{"compound": "tetragonal Ti2Ge2SbTe", "space_group": "P4mm", "method": "r²SCAN", "phonon-limited resistivity at 300 K along the best direction [μΩ cm]": 25.05, "ratio of the highest to the lowest resistivity by direction": 5.75, "phonon-limited resistivity at 77 K by Ziman's formula in r2SCAN [μΩ cm]": 4.97, "rise of the phonon-limited resistivity with temperature at 300 K in r2SCAN [% per K]": 0.37, "Drude lifetime of the electrons at 300 K in r2SCAN [fs]": 14.2, "plasma energy in r2SCAN [eV]": 3.15}